{"formula": "tricopper silicide (Cu₃Si)", "sg": "C2/m", "xc": "r2SCAN", "average DOS within approximately ±0.4 eV of the Fermi level [states/eV per atom]": 0.287}
{"formula": "RuPtNi₃Al₅", "sg": "P4mm", "xc": "r2SCAN+rVV10", "average DOS within approximately ±0.4 eV of the Fermi level [states/eV per atom]": 0.402}
{"formula": "CoAl₄", "sg": "I4/mmm", "xc": "LDA", "average DOS within approximately ±0.4 eV of the Fermi level [states/eV per atom]": 0.448}
{"formula": "Pt₂Te₃", "sg": "R3̄m", "xc": "r2SCAN", "average DOS within approximately ±0.4 eV of the Fermi level [states/eV per atom]": 0.287}
{"formula": "Ca₃Pd", "sg": "Pnma", "xc": "HSE06", "average DOS within approximately ±0.4 eV of the Fermi level [states/eV per atom]": 0.538}
{"formula": "NiPS", "sg": "Pca2₁", "xc": "rSCAN", "average DOS within approximately ±0.4 eV of the Fermi level [states/eV per atom]": 0.565}
{"formula": "HfZr5TiN7", "sg": "Cm", "case": "B substituting for N (site 6 of 7), 1 in 21", "xc": "r2SCAN", "average DOS within approximately ±0.4 eV of the Fermi level [states/eV per atom]": 0.321}
{"formula": "Pt3Au", "sg": "Pmmm", "case": "neutral Au-on-Pt antisite (next to 2 Au and 10 Pt), 32-atom cell", "xc": "HSEsol", "average DOS within approximately ±0.4 eV of the Fermi level [states/eV per atom]": 0.835}
{"formula": "Sc₂Pd₂Sn", "sg": "P4/mbm", "xc": "HSEsol+SOC", "average DOS within approximately ±0.4 eV of the Fermi level [states/eV per atom]": 0.376}
{"formula": "Ti₅Se₄", "sg": "I4/m", "xc": "LDA", "average DOS within approximately ±0.4 eV of the Fermi level [states/eV per atom]": 0.801}
{"formula": "MgAuCu₂", "sg": "P4/mmm", "xc": "r2SCAN+SOC", "average DOS within approximately ±0.4 eV of the Fermi level [states/eV per atom]": 0.309}
{"formula": "W₇Mo", "sg": "R3̄m", "case": "Ta_Mo, site fraction 1/4", "xc": "r2SCAN", "average DOS within approximately ±0.4 eV of the Fermi level [states/eV per atom]": 0.457}
{"formula": "Zr4NbAu3", "sg": "P4/mmm", "xc": "LDA", "average DOS within approximately ±0.4 eV of the Fermi level [states/eV per atom]": 1.098}
{"formula": "Sn₂CdS₃", "sg": "I4/mmm", "xc": "HSE06", "average DOS within approximately ±0.4 eV of the Fermi level [states/eV per atom]": 0.033}
{"formula": "SrPdAuGa₂", "sg": "Cmme", "case": "Cu_Pd, site fraction 1/6", "xc": "HSE06", "average DOS within approximately ±0.4 eV of the Fermi level [states/eV per atom]": 0.384}
{"formula": "LaRhGa₃", "sg": "I4mm", "xc": "r2SCAN+D3(BJ)-ATM", "average DOS within approximately ±0.4 eV of the Fermi level [states/eV per atom]": 0.532}
{"formula": "Mo₂P₃", "sg": "P6̄m2", "case": "V_P× (4-fold site), cell size N_atoms = 35", "xc": "v2-sregTM", "average DOS within approximately ±0.4 eV of the Fermi level [states/eV per atom]": 0.314}
{"formula": "MnCr2TeO8", "sg": "Cmmm", "case": "neutral O vacancy (next to 1 Cr, 1 Mn and 1 Te), 24-atom cell", "xc": "PBEsol", "remark": "not the ground state", "average DOS within approximately ±0.4 eV of the Fermi level [states/eV per atom]": 0.343, "electron spin polarization in an energy window around EF [%]": 71.64, "total spin magnetic moment of the cell [Bohr magnetons]": 16.02, "maximum local spin moment [Bohr magnetons]": 3.038}
{"formula": "diplatinum silicide (Pt₂Si)", "sg": "I4/mmm", "xc": "AM05", "average DOS within approximately ±0.4 eV of the Fermi level [states/eV per atom]": 0.268}
{"formula": "HfNb2TiO8", "sg": "Pm", "xc": "r2SCAN", "average DOS within approximately ±0.4 eV of the Fermi level [states/eV per atom]": 0.230}
{"formula": "CoPt", "sg": "P-1", "experimental value": "CoPt (CuAuI type, P4/mmm): ordered moment = 1.6 μB (for Co, ordered)", "xc": "WC", "average DOS within approximately ±0.4 eV of the Fermi level [states/eV per atom]": 1.120, "electron spin polarization in an energy window around EF [%]": -55.11, "maximum local spin moment [Bohr magnetons]": 1.835}
{"formula": "HfNi₂Si₂", "sg": "I4/mmm", "case": "Pb_Hf, site fraction 1/5", "xc": "PBEsol", "average DOS within approximately ±0.4 eV of the Fermi level [states/eV per atom]": 0.532}
{"formula": "SrAg₄Ge₂", "sg": "P2/m", "xc": "r2SCAN+D3(BJ)", "average DOS within approximately ±0.4 eV of the Fermi level [states/eV per atom]": 0.314}
{"formula": "ScHfIrRh", "sg": "F4̄3m", "case": "Ru_Rh, site fraction 1/8", "xc": "HSEsol", "average DOS within approximately ±0.4 eV of the Fermi level [states/eV per atom]": 0.498}